Computed values

crystal & space group & system & functional & remark & result \\
\hline
GaLiSi2O6 clinopyroxene & C2/c & Vac(Li) center & r2SCAN with HSE06 band edges & further charges may be stable; The perfect crystal gains by a distortion that a defect or a carrier set off in another calculation, so it is probably unstable at 0 K, and these numbers are for the undistorted form & zero phonon line (electron capture at charge 0) 4.78 eV; relaxation energy (electron capture at charge 0) 1.49 eV; mean phonon energy (electron capture at charge 0) 79 meV; lower bound on the Huang Rhys factor (electron capture at charge 0) 19.0; classical barrier to nonradiative capture (electron capture at charge 0) 1.82 eV; emission peak if radiative (electron capture at charge 0) 3.29 eV \\
orthorhombic dibismuth triselenide & Pnma & Zr(Bi) center, 4c position, (x, y, z) = (0.01, 0.25, 0.17) & DD-RSH-CAM & - & transition level above valence band (+2/+1) 0.18 eV; transition level below conduction band (+2/+1) 1.29 eV; transition level above valence band (+1/0) 1.47 eV; transition level below conduction band (+1/0) 0.00 eV \\
ordered Hf0.5Zr0.5O2 & Pc & Y(Hf) center, modeled as an ordered alloy & DFT-HSE06 & the host may rearrange around Y_Hf(+1) & net spin moment (charge +1) 2 μB \\
wurtzite aluminium nitride & - & Vac(N) center & r2SCAN with HSE06 band edges & - & emission width at 300 K (hole capture at charge 0) 0.64 eV \\
monoclinic gallium sesquioxide & - & Li(Ga)-S(O) & DFT-r2SCAN & Li_Ga–S_O(+4) has rearranged away from the named sites & transition level above valence band (+4/+2) 1.39 eV \\
orthorhombic silicon(IV) selenide(100) surface & - & top layer Se, then Si, from the bulk band edges & r2SCAN+rVV10 & - & electron affinity 3.85 eV \\
Cr2GaRbO8 & C2/m & Ni(Ga) center, chemical potentials set by the host's decomposition products & r2SCAN with HSE06 band edges & - & formation energy with Fermi level in mid gap 0.68 eV \\
MgSrB2O5(100) surface & P21/c & top layer O, then O and SrB, from the bulk band edges & DFT-r2SCAN & - & ionization potential 6.37 eV \\